Relaxed structures from a DFT study of Ni on Si's site at the C core of the basal 90° Shockley partial in SiC (P63mc)

They can include metastable forms and reference structures, such as a clean host or a free molecule. Learned potentials proposed many of the starting structures, and made any amorphous part.

The defect in the dipole's cell (C448NiSi447, charge +2), relaxed in r2SCAN:
896
Lattice="19.5304 -20.1947 -1.4829 17.7455 20.1947 1.5496 0 0 12.3107" pbc="T T T"
C 7.008 -2.983 -0.08
Si 5.315 -2.268 -0.082
C 19.101 -17.97 -0.032
Si 20.901 -17.345 -0.032
C 20.984 -15.452 -0.009
C 15.689 -15.423 -0.013
Si 17.464 -14.8 -0.007
Si 22.776 -14.826 -0.003
C 17.499 -12.907 0.014
C 22.815 -12.922 0.023
Si 15.737 -12.274 0.015
Si 21.041 -12.286 0.021
Si 26.389 -12.313 0.044
C 10.429 -10.414 0.025
C 15.736 -10.396 0.033
C 21.052 -10.391 0.04
Si 13.964 -9.779 0.034
Si 19.272 -9.76 0.041
Si 24.618 -9.749 0.049
C 8.647 -7.951 0.007
Si 10.42 -7.36 0.039
C 31.81 -5.316 0.028
Si 6.932 -4.866 -0.03
Si 28.178 -4.585 0.036
C 33.731 -2.81 -0.005
C 28.168 -2.608 0.001
Si 31.963 -2.154 -0.021
C 26.399 -10.397 0.051
C 13.941 -7.9 0.051
C 19.25 -7.863 0.06
C 24.615 -7.832 0.064
C 29.972 -7.826 0.051
Si 15.697 -7.259 0.06
Si 21.022 -7.232 0.065
Si 26.398 -7.182 0.065
C 10.41 -5.507 0.064
C 15.644 -5.374 0.083
C 20.968 -5.339 0.086
C 26.382 -5.259 0.08
Si 12.137 -4.821 0.082
Si 17.392 -4.728 0.089
Si 22.737 -4.696 0.094
C 12.071 -2.927 0.125
C 17.275 -2.834 0.111
C 22.623 -2.799 0.123
Si 10.305 -2.414 0.144
Si 15.48 -2.22 0.12
Si 20.793 -2.189 0.116
Si 26.231 -2.087 0.13
C 15.243 -0.334 0.144
C 20.581 -0.304 0.135
Si 18.77 0.324 0.124
Si 13.416 0.282 0.187
Si 24.048 0.376 0.19
C 25.861 -0.222 0.3
C 9.788 -0.562 0.423
C 8.301 -0.563 1.101
C 29.6 -0.198 1.305
C 2.919 -0.322 1.425
Si 4.747 0.29 1.38
Si 31.41 0.394 1.431
C 4.939 2.181 1.434
Si 6.777 2.771 1.437
Si 18.245 -17.331 1.509
C 23.656 -15.471 1.533
C 18.328 -15.441 1.529
Si 14.835 -14.773 1.53
Si 20.11 -14.811 1.534
Si 7.766 -7.355 1.541
C 7.778 -5.495 1.525
C 4.428 -2.89 1.462
C 30.994 -2.758 1.531
Si 7.867 -2.419 1.458
Si 2.705 -2.218 1.459
Si 34.665 -2.187 1.528
Si 29.203 -2.064 1.502
C 34.872 -0.292 1.492
Si 36.681 0.334 1.504
C 31.584 2.277 1.501
Si 33.362 2.886 1.514
Si 28.168 3.026 1.527
C 6.821 4.682 1.494
C 28.18 4.87 1.542
Si 29.95 5.455 1.54
C 12.207 9.78 1.55
Si 10.43 10.438 1.543
C 15.799 12.31 1.531
C 21.099 12.282 1.536
Si 17.583 12.93 1.529
Si 22.869 12.883 1.538
Si 12.241 12.973 1.528
C 17.642 14.824 1.508
C 22.906 14.762 1.516
Si 19.432 15.449 1.505
Si 14.097 15.484 1.504
C 19.552 17.347 1.475
Si 17.808 17.994 1.474
C 14.857 -12.893 1.551
C 20.151 -12.913 1.556
C 25.488 -12.943 1.576
Si 13.092 -12.27 1.552
Si 18.383 -12.282 1.557
Si 23.711 -12.294 1.567
C 13.088 -10.404 1.568
C 18.388 -10.394 1.575
C 23.725 -10.389 1.583
Si 11.314 -9.806 1.567
Si 16.614 -9.764 1.576
Si 21.942 -9.755 1.583
Si 27.291 -9.748 1.594
C 11.301 -7.944 1.578
C 16.588 -7.874 1.595
C 21.927 -7.851 1.601
C 27.295 -7.82 1.601
Si 13.054 -7.298 1.591
Si 18.352 -7.243 1.601
Si 23.706 -7.212 1.606
Si 29.079 -7.175 1.589
C 13.017 -5.422 1.617
C 18.294 -5.354 1.623
C 23.665 -5.311 1.626
C 29.091 -5.239 1.576
Si 9.54 -4.921 1.604
Si 14.752 -4.753 1.626
Si 20.053 -4.715 1.629
Si 25.445 -4.651 1.629
Si 30.922 -4.664 1.564
C 10.506 2.095 1.639
C 15.938 2.202 1.644
C 21.252 2.229 1.643
C 26.435 2.389 1.638
Si 12.306 2.777 1.641
Si 17.702 2.838 1.636
Si 22.987 2.88 1.643
C 12.239 4.675 1.6
C 17.616 4.726 1.609
C 22.923 4.761 1.609
Si 8.629 5.293 1.557
Si 14.024 5.334 1.601
Si 19.38 5.366 1.605
Si 24.664 5.433 1.596
C 8.637 7.222 1.553
C 13.993 7.24 1.577
C 19.34 7.258 1.583
C 24.644 7.301 1.578
C 29.954 7.322 1.56
Si 12.206 7.868 1.568
Si 17.559 7.88 1.578
Si 22.869 7.895 1.579
Si 28.181 7.924 1.564
C 17.55 9.771 1.557
C 22.856 9.766 1.564
Si 15.776 10.408 1.551
Si 21.088 10.395 1.557
Si 26.397 10.379 1.567
C 9.552 -3.078 1.665
C 14.645 -2.858 1.655
C 19.934 -2.82 1.652
C 25.354 -2.747 1.666
Si 12.861 -2.264 1.674
Si 18.125 -2.202 1.651
Si 23.489 -2.162 1.666
C 12.538 -0.381 1.741
C 17.917 -0.316 1.663
C 23.23 -0.28 1.716
Si 16.101 0.31 1.674
Si 21.42 0.34 1.677
Si 10.668 0.207 1.875
Si 26.614 0.548 1.874
Si 7.438 0.235 2.744
Si 28.842 0.555 2.815
C 5.602 -0.363 2.892
C 19.101 -17.97 3.047
Si 20.9 -17.344 3.047
C 6.998 -2.989 3.001
Si 5.319 -2.26 2.985
C 32.224 -0.264 2.983
Si 2.064 0.322 2.968
Si 34.033 0.352 3.027
C 7.677 2.113 2.967
C 2.239 2.212 2.986
C 29.009 2.395 3.045
Si 4.052 2.828 2.979
Si 30.77 2.95 3.047
Si 5.927 5.337 3.034
C 14.973 14.842 3.047
C 20.285 14.803 3.049
Si 22.063 15.412 3.05
Si 16.776 15.464 3.043
C 16.891 17.364 3.018
C 20.983 -15.452 3.069
C 15.689 -15.423 3.065
Si 17.464 -14.8 3.071
Si 22.775 -14.825 3.075
C 17.499 -12.907 3.092
C 22.814 -12.921 3.101
Si 15.737 -12.274 3.093
Si 21.041 -12.286 3.099
Si 26.388 -12.312 3.123
C 10.429 -10.414 3.102
C 15.736 -10.396 3.111
C 21.052 -10.391 3.118
C 26.399 -10.396 3.129
Si 13.964 -9.778 3.111
Si 19.272 -9.76 3.118
Si 24.618 -9.749 3.127
C 8.647 -7.951 3.085
C 13.941 -7.899 3.128
C 19.25 -7.863 3.137
C 24.615 -7.832 3.142
C 29.972 -7.826 3.129
Si 10.419 -7.358 3.116
Si 15.697 -7.259 3.137
Si 21.022 -7.232 3.143
Si 26.398 -7.182 3.143
C 10.411 -5.505 3.139
C 31.81 -5.316 3.105
Si 6.926 -4.864 3.051
Si 28.178 -4.585 3.113
C 33.731 -2.81 3.073
C 28.168 -2.608 3.079
Si 31.963 -2.155 3.057
C 34.203 2.24 3.051
Si 9.54 2.702 3.134
C 9.527 4.629 3.115
C 14.936 4.71 3.145
C 20.277 4.737 3.149
C 25.548 4.832 3.136
C 30.812 4.818 3.074
Si 11.322 5.301 3.13
Si 16.711 5.354 3.142
Si 22.03 5.383 3.144
Si 27.302 5.47 3.092
C 11.311 7.222 3.108
C 16.672 7.252 3.12
C 21.997 7.268 3.122
C 27.296 7.328 3.101
Si 9.531 7.868 3.093
Si 14.886 7.874 3.113
Si 20.219 7.883 3.118
Si 25.52 7.914 3.113
C 9.537 9.789 3.082
C 14.882 9.773 3.093
C 20.207 9.767 3.099
C 25.511 9.774 3.107
Si 13.105 10.417 3.086
Si 18.437 10.402 3.093
Si 23.737 10.384 3.1
C 13.126 12.33 3.07
C 18.455 12.298 3.072
C 23.738 12.258 3.082
Si 14.919 12.944 3.066
Si 20.231 12.914 3.071
C 15.643 -5.374 3.16
C 20.968 -5.339 3.164
C 26.382 -5.259 3.157
Si 12.139 -4.821 3.161
Si 17.392 -4.728 3.165
Si 22.737 -4.695 3.171
C 12.08 -2.933 3.205
C 17.274 -2.834 3.188
C 22.623 -2.799 3.2
Si 10.321 -2.405 3.234
Si 15.479 -2.22 3.195
Si 20.793 -2.189 3.194
Si 26.231 -2.087 3.208
C 15.241 -0.334 3.217
C 20.581 -0.304 3.211
Si 18.77 0.324 3.201
C 13.243 2.17 3.189
C 18.607 2.215 3.178
C 23.87 2.261 3.188
Si 15.021 2.819 3.177
Si 20.358 2.853 3.177
Si 25.57 2.975 3.174
Si 13.411 0.28 3.26
Si 24.048 0.375 3.268
C 25.86 -0.222 3.378
C 9.879 -0.568 3.519
C 8.302 -0.56 4.14
C 29.601 -0.198 4.382
C 4.431 -2.877 4.535
Si 7.884 -2.393 4.516
Si 2.706 -2.215 4.536
C 2.924 -0.319 4.498
Si 4.745 0.296 4.455
Si 31.411 0.394 4.509
C 4.934 2.185 4.511
Si 6.769 2.78 4.515
C 17.999 19.891 4.528
Si 18.246 -17.331 4.588
C 23.656 -15.47 4.611
C 18.328 -15.441 4.607
Si 14.835 -14.773 4.607
Si 20.111 -14.811 4.612
C 14.857 -12.893 4.628
C 20.151 -12.913 4.634
Si 13.092 -12.269 4.629
Si 18.384 -12.282 4.634
Si 23.711 -12.294 4.646
C 13.088 -10.404 4.646
Si 11.313 -9.806 4.644
Si 7.765 -7.353 4.618
C 7.778 -5.495 4.602
Si 30.922 -4.664 4.641
C 30.994 -2.758 4.609
Si 34.665 -2.187 4.607
Si 29.203 -2.064 4.58
C 34.871 -0.291 4.572
Si 36.679 0.335 4.584
C 31.584 2.277 4.579
Si 33.362 2.886 4.592
Si 28.168 3.026 4.605
C 6.818 4.681 4.571
C 28.18 4.87 4.62
Si 8.626 5.292 4.636
Si 29.95 5.455 4.618
C 8.636 7.221 4.631
C 29.954 7.322 4.638
Si 12.205 7.866 4.645
Si 28.181 7.924 4.641
C 12.207 9.779 4.627
C 17.55 9.771 4.635
C 22.856 9.766 4.642
Si 10.43 10.438 4.62
Si 15.776 10.408 4.628
Si 21.087 10.395 4.635
Si 26.397 10.38 4.645
C 15.798 12.31 4.609
C 21.097 12.281 4.614
Si 17.582 12.93 4.607
Si 22.868 12.881 4.617
Si 12.241 12.973 4.606
C 17.641 14.824 4.586
C 22.904 14.757 4.595
Si 19.43 15.449 4.583
Si 14.097 15.484 4.582
C 19.549 17.347 4.554
Si 17.805 17.994 4.553
C 25.488 -12.943 4.654
C 18.388 -10.394 4.653
C 23.724 -10.389 4.661
Si 16.614 -9.764 4.654
Si 21.941 -9.755 4.661
Si 27.291 -9.748 4.671
C 11.302 -7.943 4.654
C 16.588 -7.874 4.672
C 21.927 -7.851 4.679
C 27.295 -7.82 4.679
Si 13.055 -7.299 4.669
Si 18.352 -7.243 4.679
Si 23.706 -7.212 4.684
Si 29.079 -7.175 4.667
C 13.019 -5.424 4.694
C 18.295 -5.354 4.7
C 23.665 -5.311 4.704
C 29.091 -5.239 4.654
Si 9.54 -4.918 4.679
Si 14.753 -4.753 4.703
Si 20.054 -4.715 4.707
Si 25.444 -4.651 4.707
C 9.553 -3.083 4.741
C 14.65 -2.859 4.733
C 19.934 -2.82 4.729
C 25.354 -2.747 4.744
Si 18.125 -2.202 4.728
Si 23.488 -2.162 4.744
C 17.919 -0.316 4.739
Si 16.103 0.31 4.748
C 10.509 2.088 4.717
C 15.938 2.202 4.72
C 21.252 2.229 4.721
C 26.435 2.389 4.715
Si 12.306 2.775 4.717
Si 17.703 2.838 4.713
Si 22.987 2.88 4.721
C 12.238 4.674 4.677
C 17.616 4.726 4.686
C 22.923 4.761 4.687
Si 14.023 5.334 4.677
Si 19.38 5.366 4.683
Si 24.664 5.433 4.673
C 13.993 7.24 4.655
C 19.34 7.257 4.661
C 24.644 7.301 4.656
Si 17.559 7.88 4.655
Si 22.869 7.895 4.657
Si 12.869 -2.262 4.752
C 12.57 -0.378 4.83
C 23.229 -0.28 4.794
Si 21.42 0.34 4.755
Si 10.709 0.195 4.953
Si 26.614 0.548 4.952
Si 7.479 0.22 5.8
Si 28.842 0.555 5.892
C 5.618 -0.358 5.96
Si 2.07 0.322 6.046
C 7.683 2.111 6.037
C 19.102 -17.97 6.125
Si 20.902 -17.345 6.126
C 20.984 -15.452 6.148
C 15.689 -15.423 6.143
Si 17.464 -14.799 6.149
Si 6.931 -4.854 6.124
C 7.009 -2.978 6.071
Si 5.329 -2.254 6.057
Si 31.963 -2.155 6.135
C 32.224 -0.264 6.061
Si 34.033 0.352 6.106
C 2.239 2.212 6.065
C 34.203 2.24 6.129
C 29.009 2.395 6.122
Si 4.051 2.83 6.058
Si 30.77 2.95 6.125
Si 5.927 5.339 6.111
C 13.126 12.329 6.147
C 18.456 12.299 6.149
Si 14.919 12.944 6.144
Si 20.232 12.916 6.149
C 14.973 14.842 6.125
C 20.286 14.806 6.127
Si 22.065 15.418 6.124
Si 16.776 15.464 6.121
C 16.891 17.364 6.097
Si 22.776 -14.827 6.155
C 17.499 -12.907 6.17
C 22.815 -12.923 6.179
Si 15.737 -12.274 6.17
Si 21.041 -12.286 6.177
Si 26.389 -12.314 6.201
C 10.428 -10.414 6.18
C 15.736 -10.396 6.188
C 21.052 -10.391 6.196
C 26.399 -10.397 6.207
Si 13.964 -9.779 6.188
Si 19.272 -9.76 6.196
Si 24.618 -9.749 6.205
C 8.647 -7.949 6.163
C 13.942 -7.9 6.205
C 19.25 -7.863 6.215
C 24.615 -7.832 6.22
C 29.972 -7.826 6.206
Si 10.42 -7.358 6.193
Si 15.697 -7.26 6.214
Si 21.022 -7.232 6.221
Si 26.398 -7.182 6.221
C 10.412 -5.506 6.215
C 15.645 -5.375 6.237
C 20.968 -5.339 6.241
C 26.382 -5.259 6.235
C 31.81 -5.316 6.183
Si 12.14 -4.822 6.236
Si 17.393 -4.728 6.243
Si 22.737 -4.696 6.249
Si 28.178 -4.585 6.191
C 33.731 -2.81 6.151
C 28.168 -2.608 6.157
Si 9.545 2.7 6.207
C 9.529 4.628 6.192
C 14.937 4.711 6.222
C 20.277 4.737 6.227
C 25.548 4.832 6.213
C 30.812 4.818 6.152
Si 11.323 5.301 6.206
Si 16.712 5.355 6.22
Si 22.03 5.383 6.222
Si 27.302 5.47 6.169
C 11.311 7.221 6.186
C 16.672 7.252 6.197
C 21.997 7.268 6.2
C 27.296 7.328 6.178
Si 9.532 7.867 6.17
Si 14.886 7.874 6.191
Si 20.219 7.884 6.196
Si 25.52 7.914 6.191
C 9.537 9.789 6.16
C 14.882 9.773 6.17
C 20.207 9.767 6.177
C 25.511 9.774 6.185
Si 13.105 10.417 6.164
Si 18.437 10.403 6.17
Si 23.737 10.385 6.178
C 23.739 12.258 6.16
C 12.084 -2.935 6.281
C 17.278 -2.835 6.266
C 22.622 -2.799 6.278
Si 10.324 -2.413 6.305
Si 15.485 -2.22 6.273
Si 20.793 -2.189 6.271
Si 26.231 -2.087 6.286
C 15.256 -0.334 6.297
C 20.58 -0.304 6.289
Si 13.436 0.282 6.336
Si 18.769 0.323 6.278
Si 24.047 0.375 6.345
C 13.247 2.172 6.267
C 18.607 2.215 6.256
C 23.87 2.261 6.266
Si 15.023 2.821 6.254
Si 20.358 2.852 6.254
Si 25.57 2.975 6.252
C 25.86 -0.222 6.455
C 9.878 -0.578 6.601
C 8.322 -0.561 7.212
C 29.6 -0.198 7.46
Si 4.759 0.298 7.529
C 4.442 -2.872 7.613
Si 7.891 -2.388 7.589
Si 2.713 -2.214 7.614
C 2.936 -0.318 7.576
C 34.873 -0.291 7.65
Si 31.41 0.394 7.587
C 4.94 2.185 7.589
Si 6.772 2.783 7.582
C 6.821 4.681 7.646
C 19.553 17.35 7.633
Si 17.807 17.995 7.631
C 18.003 19.891 7.606
Si 18.245 -17.331 7.666
C 23.659 -15.474 7.69
C 18.328 -15.441 7.685
Si 14.834 -14.773 7.685
Si 20.11 -14.811 7.69
C 14.857 -12.893 7.706
C 20.151 -12.913 7.712
C 25.489 -12.947 7.733
Si 13.092 -12.27 7.707
Si 18.383 -12.282 7.712
Si 23.712 -12.296 7.724
C 13.088 -10.404 7.723
C 18.388 -10.394 7.731
C 23.725 -10.391 7.739
Si 11.314 -9.806 7.721
Si 16.614 -9.764 7.731
Si 21.942 -9.755 7.739
Si 27.291 -9.748 7.749
C 11.302 -7.944 7.732
Si 7.765 -7.351 7.696
Si 13.056 -7.301 7.746
Si 29.079 -7.175 7.744
C 7.778 -5.49 7.679
C 29.091 -5.238 7.732
Si 30.922 -4.664 7.719
C 30.993 -2.758 7.687
Si 34.666 -2.186 7.684
Si 29.202 -2.064 7.657
Si 36.683 0.335 7.662
C 31.584 2.277 7.657
Si 33.362 2.886 7.67
Si 28.168 3.026 7.682
C 28.18 4.87 7.697
Si 8.628 5.292 7.712
Si 29.95 5.455 7.696
C 8.637 7.22 7.708
C 13.993 7.241 7.732
C 19.34 7.258 7.738
C 24.644 7.301 7.733
C 29.954 7.322 7.715
Si 12.206 7.866 7.723
Si 17.559 7.88 7.733
Si 22.869 7.895 7.735
Si 28.18 7.924 7.719
C 12.207 9.779 7.705
C 17.551 9.771 7.713
C 22.856 9.766 7.719
Si 10.43 10.438 7.698
Si 15.776 10.408 7.706
Si 21.088 10.396 7.712
Si 26.397 10.381 7.722
C 15.799 12.311 7.686
C 21.099 12.283 7.692
Si 17.583 12.931 7.685
Si 22.869 12.885 7.693
Si 12.241 12.973 7.684
C 17.643 14.825 7.664
C 22.907 14.764 7.671
Si 14.097 15.484 7.66
Si 19.433 15.451 7.661
C 16.588 -7.874 7.751
C 21.927 -7.851 7.757
C 27.295 -7.82 7.756
Si 18.352 -7.243 7.757
Si 23.706 -7.212 7.762
C 13.021 -5.426 7.77
C 18.295 -5.355 7.778
C 23.665 -5.311 7.781
Si 9.542 -4.922 7.754
Si 14.756 -4.755 7.78
Si 20.054 -4.715 7.785
Si 25.444 -4.651 7.785
C 9.557 -3.088 7.817
C 14.655 -2.86 7.81
C 19.935 -2.821 7.808
C 25.354 -2.747 7.822
Si 12.877 -2.265 7.824
Si 18.126 -2.202 7.807
Si 23.488 -2.162 7.821
C 17.921 -0.317 7.82
Si 16.107 0.31 7.829
Si 21.419 0.34 7.833
C 10.515 2.086 7.794
C 15.94 2.202 7.799
C 21.252 2.229 7.798
C 26.435 2.389 7.793
Si 12.312 2.777 7.793
Si 17.704 2.838 7.791
Si 22.987 2.88 7.798
C 12.239 4.675 7.755
C 17.616 4.726 7.764
C 22.923 4.761 7.765
Si 14.024 5.335 7.755
Si 19.38 5.366 7.761
Si 24.664 5.433 7.751
C 12.585 -0.378 7.899
C 23.229 -0.281 7.871
Si 10.741 0.195 8.015
Si 26.613 0.548 8.029
Si 7.473 0.254 8.855
C 5.637 -0.355 9.043
Si 28.842 0.555 8.97
Si 5.333 -2.248 9.141
C 32.224 -0.264 9.138
Si 2.08 0.322 9.125
C 7.689 2.122 9.113
C 2.244 2.211 9.144
Si 4.058 2.825 9.14
C 19.102 -17.97 9.202
Si 20.902 -17.345 9.203
C 20.984 -15.452 9.225
C 15.688 -15.423 9.22
Si 17.464 -14.799 9.226
Si 22.776 -14.827 9.232
C 17.499 -12.907 9.247
Si 15.737 -12.274 9.248
C 8.648 -7.95 9.239
Si 6.939 -4.85 9.206
C 7.022 -2.955 9.157
C 33.731 -2.81 9.228
C 28.168 -2.608 9.234
Si 31.963 -2.155 9.213
Si 34.033 0.352 9.182
C 34.203 2.24 9.207
C 29.009 2.395 9.2
Si 30.77 2.95 9.203
C 30.812 4.819 9.229
Si 5.93 5.332 9.19
Si 27.302 5.47 9.247
Si 9.532 7.868 9.248
C 9.537 9.789 9.237
C 14.882 9.773 9.248
Si 13.105 10.417 9.241
Si 18.438 10.404 9.248
C 13.126 12.33 9.225
C 18.457 12.3 9.227
C 23.739 12.26 9.237
Si 14.919 12.944 9.222
Si 20.234 12.918 9.226
C 14.974 14.842 9.202
C 20.29 14.809 9.204
Si 22.07 15.422 9.201
Si 16.777 15.465 9.199
C 16.892 17.364 9.175
C 22.815 -12.923 9.256
Si 21.041 -12.286 9.255
Si 26.389 -12.314 9.278
C 10.429 -10.414 9.257
C 15.736 -10.396 9.266
C 21.052 -10.391 9.273
C 26.399 -10.397 9.284
Si 13.964 -9.779 9.266
Si 19.272 -9.76 9.274
Si 24.619 -9.749 9.282
C 13.941 -7.899 9.284
C 19.25 -7.863 9.293
C 24.615 -7.832 9.297
C 29.972 -7.826 9.284
Si 10.421 -7.36 9.27
Si 15.697 -7.26 9.293
Si 21.022 -7.232 9.298
Si 26.398 -7.182 9.299
C 10.414 -5.508 9.293
C 15.644 -5.375 9.316
C 20.968 -5.339 9.319
C 26.382 -5.259 9.313
C 31.81 -5.316 9.261
Si 12.146 -4.831 9.313
Si 17.393 -4.728 9.322
Si 22.737 -4.696 9.327
Si 28.178 -4.585 9.269
C 17.277 -2.835 9.345
Si 20.793 -2.189 9.35
C 13.248 2.172 9.345
C 18.607 2.215 9.334
C 23.87 2.261 9.344
Si 9.55 2.704 9.283
Si 15.025 2.821 9.332
Si 20.358 2.853 9.332
Si 25.57 2.975 9.33
C 9.531 4.629 9.269
C 14.938 4.71 9.3
C 20.277 4.737 9.305
C 25.548 4.832 9.291
Si 11.324 5.302 9.284
Si 16.712 5.355 9.297
Si 22.03 5.383 9.3
C 11.312 7.222 9.264
C 16.672 7.252 9.275
C 21.997 7.268 9.277
C 27.296 7.328 9.256
Si 14.886 7.874 9.268
Si 20.22 7.884 9.274
Si 25.52 7.914 9.268
C 20.208 9.768 9.255
C 25.511 9.774 9.262
Si 23.737 10.386 9.255
C 12.099 -2.943 9.356
C 22.623 -2.799 9.356
Si 10.345 -2.45 9.378
Si 15.483 -2.22 9.352
Si 26.231 -2.087 9.363
C 15.252 -0.335 9.379
C 20.581 -0.304 9.368
Si 13.43 0.283 9.415
Si 18.77 0.324 9.358
Si 24.047 0.376 9.423
C 25.861 -0.222 9.533
C 9.907 -0.601 9.634
C 8.468 -0.598 10.122
C 29.599 -0.198 10.537
Si 4.791 0.292 10.627
Si 18.245 -17.331 10.742
C 4.439 -2.88 10.687
Si 7.903 -2.398 10.698
Si 2.713 -2.216 10.692
Si 29.202 -2.064 10.735
C 2.945 -0.322 10.657
C 34.873 -0.291 10.726
Si 36.682 0.335 10.738
Si 31.41 0.394 10.664
C 4.947 2.179 10.673
C 31.584 2.277 10.734
Si 6.784 2.751 10.679
Si 33.362 2.886 10.747
C 6.826 4.673 10.728
C 17.643 14.825 10.741
C 22.913 14.77 10.748
Si 14.097 15.484 10.737
Si 19.434 15.451 10.738
C 19.555 17.35 10.709
Si 17.809 17.995 10.708
C 18.009 19.891 10.684
C 23.658 -15.473 10.766
C 18.328 -15.441 10.762
Si 14.834 -14.773 10.763
Si 20.11 -14.811 10.767
C 14.857 -12.893 10.784
C 20.151 -12.913 10.789
C 25.489 -12.946 10.809
Si 13.092 -12.27 10.785
Si 18.383 -12.282 10.79
Si 23.712 -12.295 10.8
C 13.088 -10.404 10.801
C 18.388 -10.394 10.809
C 23.725 -10.39 10.817
Si 11.313 -9.806 10.8
Si 16.614 -9.764 10.809
Si 21.942 -9.755 10.816
Si 27.291 -9.748 10.826
C 11.301 -7.944 10.811
C 16.588 -7.874 10.829
C 21.928 -7.851 10.834
C 27.295 -7.82 10.834
Si 7.766 -7.356 10.772
Si 13.055 -7.3 10.826
Si 18.352 -7.243 10.835
Si 23.706 -7.212 10.839
Si 29.079 -7.175 10.822
C 7.781 -5.496 10.756
C 29.091 -5.239 10.809
Si 9.544 -4.93 10.835
Si 30.922 -4.664 10.797
C 30.993 -2.758 10.764
Si 34.666 -2.187 10.761
Si 28.168 3.026 10.76
C 12.239 4.673 10.832
C 17.616 4.726 10.842
C 22.923 4.761 10.843
C 28.18 4.87 10.775
Si 8.63 5.292 10.792
Si 14.024 5.334 10.832
Si 19.38 5.366 10.839
Si 24.664 5.433 10.829
Si 29.95 5.455 10.773
C 8.637 7.22 10.786
C 13.993 7.24 10.81
C 19.34 7.258 10.816
C 24.644 7.301 10.811
C 29.954 7.322 10.793
Si 12.207 7.868 10.8
Si 17.559 7.88 10.811
Si 22.869 7.895 10.813
Si 28.181 7.924 10.796
C 12.207 9.78 10.782
C 17.551 9.771 10.79
C 22.857 9.767 10.797
Si 10.43 10.438 10.776
Si 15.776 10.408 10.784
Si 21.089 10.397 10.79
Si 26.397 10.38 10.799
C 15.799 12.311 10.764
C 21.101 12.286 10.769
Si 17.584 12.931 10.762
Si 22.873 12.887 10.771
Si 12.241 12.973 10.761
C 13.019 -5.424 10.852
C 18.294 -5.354 10.856
C 23.665 -5.311 10.859
Si 14.754 -4.754 10.86
Si 20.053 -4.715 10.862
Si 25.444 -4.651 10.863
C 9.563 -3.095 10.892
C 14.65 -2.859 10.89
C 19.934 -2.82 10.886
C 25.354 -2.747 10.899
Si 12.87 -2.267 10.908
Si 18.125 -2.202 10.885
Si 23.489 -2.162 10.899
C 17.919 -0.316 10.898
C 23.23 -0.28 10.949
Si 16.105 0.31 10.909
Si 21.42 0.34 10.911
C 10.513 2.083 10.87
C 15.939 2.202 10.877
C 21.252 2.229 10.876
C 26.435 2.389 10.871
Si 12.313 2.774 10.87
Si 17.703 2.839 10.869
Si 22.987 2.88 10.876
C 12.561 -0.38 10.98
Si 10.707 0.2 11.111
Si 26.614 0.549 11.107
Ni 7.542 0.186 11.897
Si 28.842 0.556 12.048
C 5.591 -0.402 12.16
C 32.224 -0.264 12.215
Si 2.074 0.32 12.2
C 2.242 2.211 12.219
C 7.723 2.161 12.207
Si 4.057 2.826 12.216
Si 34.033 0.352 12.259
C 34.203 2.24 12.284
C 29.009 2.395 12.278
Si 30.77 2.95 12.28
C 9.539 4.64 12.347
C 30.812 4.818 12.307
Si 5.93 5.333 12.267
Si 27.302 5.47 12.325
C 11.314 7.225 12.341
C 27.296 7.328 12.334
Si 9.533 7.868 12.325
Si 14.886 7.874 12.346
Si 25.52 7.914 12.346
C 9.537 9.789 12.315
C 14.882 9.773 12.326
C 20.207 9.768 12.332
C 25.511 9.774 12.34
Si 13.105 10.417 12.319
Si 18.437 10.403 12.326
Si 23.737 10.385 12.333
C 13.126 12.33 12.303
C 18.457 12.299 12.304
C 23.739 12.259 12.315
Si 14.919 12.944 12.299
Si 20.233 12.917 12.304
C 14.974 14.842 12.28
C 20.288 14.806 12.281
Si 22.068 15.418 12.278
Si 16.777 15.465 12.276
C 16.892 17.364 12.251
C 13.243 2.171 12.424
C 18.607 2.215 12.412
C 23.87 2.261 12.421
Si 9.556 2.714 12.365
Si 15.022 2.82 12.411
Si 20.358 2.853 12.41
Si 25.571 2.974 12.407
C 14.936 4.71 12.378
C 20.277 4.737 12.382
C 25.548 4.832 12.369
Si 11.328 5.307 12.362
Si 16.711 5.354 12.375
Si 22.03 5.383 12.377
C 16.672 7.252 12.352
C 21.997 7.268 12.355
Si 20.219 7.884 12.351
C 18.005 19.891 13.758
